Simulation summary

Within DFT (PBEsol), HfTaC₂ in R3̄m, no. 166 is found to have a volume of 11.6 Å³/atom.
Within DFT (PBEsol), ordered InP₀.₂₅As₀.₂₅Sb₀.₅ in R3m, no. 160 (under biaxial strain of -1% in the (0001) plane) is found to have a strain normal to the (0001) plane of 0.631 %.
ordered CdS₀.₅Se₀.₅ in P4/mmm, no. 123 was studied in DFT (PBEsol), where its density equals 6.600 g/cm³, its mean distance to the nearest neighbour equals 2.764 Å, its lattice constant a equals 3.909 Å, its lattice constant c equals 5.531 Å and its mean distance from the Cd site to its 6 nearest neighbours equals 2.764 Å.
ZnSnO2 in P4mm was studied in DFT-LDA, where its calculated band gap equals 1.35 eV.
TiTaSi₄ in F222, no. 22 (under biaxial strain of -4.5% in the (001) plane) was studied in DFT (PBE), where its density of states within about 0.2 eV of the Fermi level equals 0.312 states/eV per atom, its energy relative to the unstrained cell equals 74.40 meV/atom and its mean in-plane stress, positive in tension equals -19.83 GPa.
ordered In₀.₂₅Ga₀.₂₅Al₀.₅N in Cm, no. 8 was studied in vdW-DF2, where its volume equals 13.0 Å³/atom.
Within DFT (PBE), TbMnBC in Pnma, no. 62 is found to have an energy of formation of -0.08 eV/atom.
Sr₂GeMnO₆ in P3̄m1, no. 164 (using the Sr₂PbMnO₆ cell parameters) was studied in DFT (PBEsol), where its mean distance to the nearest neighbour equals 2.123 Å and its mean distance from the Ge site to its 6 nearest neighbours equals 2.021 Å.